Simulation summary

Ta7Ir (space group Pm-3, cubic), neutral interstitial O, Ir-rich case, periodic cell with 32 atoms by r²SCAN -> defect formation energy -2.3 eV
TlTaF6 (space group Fm-3m), (110) surface, 10.0 Å film by PBEsol -> electron affinity (EA) 3.7 eV